Calculated properties

- AcCuMgSe3 (P21/m): r²SCAN Mg quadrupolar coupling constant C_Q (absolute value) 3.20 MHz, highest nuclear quadrupole resonance frequency of magnesium 0.940 MHz, electric field gradient V_zz at Ac 12.5 ×10²¹ V/m², EFG asymmetry parameter η at the Ac site 0.42
- Ta3Ni2Pt3 (Immm): r²SCAN electric field gradient V_zz at Ni -2.21 ×10²¹ V/m², EFG asymmetry parameter η at the Ni site 0.67, Ni quadrupolar coupling constant C_Q (absolute value) 8.65 MHz, highest nuclear quadrupole resonance frequency of nickel 4.64 MHz
- ScPS4 (P21/c): r²SCAN+rVV10 average volume of scandium atoms by Bader partitioning 10.5 Å³, average volume of phosphorus atoms by Bader partitioning 9.6 Å³, average volume of sulfur atoms by Bader partitioning 27.7 Å³
- PdPtAg (P3m1): r²SCAN (remark: metallic, and in good metals electrons carry most of the heat) bulk/shear modulus ratio 3.27, speed of longitudinal sound waves 4.21 km s⁻¹, transverse wave speed c_T 1.96 km s⁻¹, Debye-averaged speed of sound 2.21 km s⁻¹, T_Debye 263 K, κ_L,min 0.72 W/mK
- Au6ZnIn (P4/mmm): r²SCAN average volume of gold atoms by Bader partitioning 18.9 Å³, average volume of zinc atoms by Bader partitioning 11.7 Å³, average volume of indium atoms by Bader partitioning 15.4 Å³
- Ca2YNi4Ga2 (C2/m): r²SCAN formation enthalpy -0.4 eV atom⁻¹
- Sr2Ag7In (P-4m2): r²SCAN In quadrupolar coupling constant C_Q (absolute value) 148 MHz, highest nuclear quadrupole resonance frequency of indium 24.7 MHz
- HfNbCr (Imma): r²SCAN calculated SOC-corrected band gap 0.00 eV
- CsGaSbH (P3m1): r²SCAN with spin–orbit coupling hole-band spin splitting 0.00 meV, SOC-induced conduction-band spin splitting 6 meV, conduction-band spin-splitting coefficient α 0.64 eV Å
- CdZn2S3 (Cc): r²SCAN average volume of cadmium atoms by Bader partitioning 19.9 Å³, average volume of zinc atoms by Bader partitioning 13.3 Å³, average volume of sulfur atoms by Bader partitioning 27.1 Å³
- Rb2LiBiF6 (Fm-3m): r²SCAN density-of-states mass of conduction electrons 7.4 m_0, N_c at room temperature 5e+20 cm⁻³, E_CB2 − E_CB1 0.00 eV, hole effective mass m_h* 3.0 m_0, valence band DOS mass 8.9 m_0, hole effective density of states (Nv) at room temperature 6.7e+20 cm⁻³
- AgAuF2 (R-3m): r²SCAN ω_p 1.37 eV, Fermi velocity v_F (rms) 2.66 ×10⁵ m/s, product of electrical resistivity ρ and carrier mean free path λ 78.1 ×10⁻¹⁶ Ω m², lowest Drude plasma frequency 1.32 eV, maximum Drude plasma frequency 1.46 eV, ρ_0λ along the best axis 75.7 ×10⁻¹⁶ Ω m²
- Cs4EuCl6 (R-3c): r²SCAN+rVV10 shortest Eu–Cl distance 2.86 Å, shortest Cs–Cl distance 3.41 Å
- SrPd4P2 (Cmmm): r²SCAN real permittivity ε′ at 633 nm -1.5, ε″(633 nm) 14
- Ba2Ti3Ir4O18 (P21/c): r²SCAN number of 5p electrons per barium atom in filled states 5.9, occupied Ba 5p band center relative to the valence band maximum -11.23 eV, number of 3d electrons per titanium atom in filled states 1.9, occupied Ti 3d band center relative to the valence band maximum -4.20 eV, number of 5d electrons per iridium atom in filled states 6.4, occupied Ir 5d band center relative to the valence band maximum -4.35 eV
- PtAu2Sn4 (C2/m): r²SCAN number of 5p electrons per tin atom in filled states 2.5, centroid of the occupied Sn 5p PDOS (E_F = 0) -3.72 eV
- CuIrAsO6 (P-31c): r²SCAN net spin moment 0.3 μB/atom
- NaInNpBr6 (P-31c): r²SCAN+U shortest Np–Br distance 2.78 Å, shortest Na–Br distance 2.97 Å, shortest In–Br distance 3.26 Å
- Sc6GeTe3Se2 (C2/m): HSE calculated SOC-corrected band gap 0.00 eV
- Sc3Sn7 (Cmmm): r²SCAN number of 3d electrons per scandium atom in filled states 2.0, centroid of the occupied Sc 3d PDOS (E_F = 0) -1.83 eV, number of 5s electrons per tin atom in filled states 1.5, centroid of the occupied Sn 5s PDOS (E_F = 0) -7.32 eV, number of 5p electrons per tin atom in filled states 2.7, centroid of the occupied Sn 5p PDOS (E_F = 0) -3.34 eV
- CaYSb (I4/mmm): r²SCAN+rVV10 (remark: metallic, and in good metals electrons carry most of the heat) bulk/shear modulus ratio 1.41, speed of longitudinal sound waves 4.62 km s⁻¹, transverse wave speed c_T 2.79 km s⁻¹, Debye-averaged speed of sound 3.08 km s⁻¹, T_Debye 300 K, κ_L,min 0.61 W/mK
- C10H5F3N4S (P-1): r²SCAN+rVV10 shifted to the HSE06 gap 589 nm refractive index along an indicatrix axis inclined at 36° to b 1.53, 589 nm refractive index along an indicatrix axis inclined at 43° to a 2.01, index of refraction at 589 nm for light polarized 31° from the c-axis 2.51
- BaAl4 (I4/mmm): r²SCAN elastic constant C11 98.2 GPa, elastic constant C12 25.5 GPa, elastic constant C13 32.3 GPa, elastic constant C33 115 GPa, elastic constant C44 35.7 GPa, elastic constant C66 40.7 GPa
- V4Mn2Ge3C3 (C2/c): r²SCAN formation enthalpy -0.4 eV atom⁻¹
- K2Ti8O17 (C2/m): r²SCAN with spin–orbit coupling hole-band spin splitting 0.00 meV, linear-in-k valence-band spin-splitting parameter 0.00 eV Å, SOC-induced conduction-band spin splitting 0.00 meV, conduction-band spin-splitting coefficient α 0.00 eV Å
- MnAlP (Pnma): r²SCAN imaginary part of the dielectric constant due to interband transitions at 3 eV 19, imaginary part of the dielectric constant due to interband transitions at 5 eV 12
- BaAu2In2 (C2/m): r²SCAN electric field gradient V_zz at Ba -6.87 ×10²¹ V/m², EFG asymmetry parameter η at the Ba site 0.24, Ba quadrupolar coupling constant C_Q (absolute value) 39.2 MHz, highest nuclear quadrupole resonance frequency of barium 19.8 MHz, electric field gradient V_zz at In 3.31 ×10²¹ V/m², EFG asymmetry parameter η at the In site 0.35
- SrSnSe2 (R-3m): r²SCAN+rVV10 formation enthalpy -1.4 eV atom⁻¹
- Ba2Mg(BO3)2 (R-3m): r²SCAN shifted to the HSE06 gap real part of the refractive index at 589 nm with the electric field perpendicular to c 1.83, refractive index at 589 nm for light polarized along c 1.74
- HfCuAl2 (P4/mmm): r²SCAN N(E_F) with SOC 0.32 per eV per atom, cohesive energy including spin-orbit coupling 4.66 eV atom⁻¹
- YAgBr4 (C2/m): HSE calculated E_g^dir 3.21 eV, calculated SOC-corrected band gap 3.20 eV
- SrCu2As2 (I4/mmm): r²SCAN Cu quadrupolar coupling constant C_Q (absolute value) 0.672 MHz, highest nuclear quadrupole resonance frequency of copper 0.336 MHz, electric field gradient V_zz at As 17.4 ×10²¹ V/m², EFG asymmetry parameter η at the As site 0.00, As quadrupolar coupling constant C_Q (absolute value) 131 MHz, highest nuclear quadrupole resonance frequency of arsenic 65.5 MHz